Calculated properties

LAK run on UN in Fm-3m finished: U spin magnetic moment m_s = 1.77 Bohr magnetons; vs lab value: ordered moment = 0.75 μB (for U)
SCAN run on UB4 in P4/mbm finished: U spin magnetic moment m_s = 1.47 Bohr magnetons
B3LYP run on UO2 in Fm-3m finished: U spin magnetic moment m_s = 1.72 Bohr magnetons; vs lab value: ordered moment = 1.78 μB (fluorite, single crystal, for U, 5 K, neutron diffraction)
optB88-vdW run on URu2Si2 in I4/mmm finished: U spin magnetic moment m_s = 1.91 Bohr magnetons; vs lab value: ordered moment = 0.03 μB (for U, low temperature ordered moment)
rVV10 run on UO in Fm-3m finished: U spin magnetic moment m_s = 1.63 Bohr magnetons
DFT (LDA) run on USi3 in Pm-3m finished: U spin magnetic moment m_s = 0.00 Bohr magnetons
r²SCAN0 run on UB2 in P6/mmm finished: U spin magnetic moment m_s = 1.34 Bohr magnetons
revTPSS run on alpha-USi2 finished: U spin magnetic moment m_s = 1.61 Bohr magnetons
revPBE+D3 run on U3Si in I4/mcm finished: U spin magnetic moment m_s = 0.00 Bohr magnetons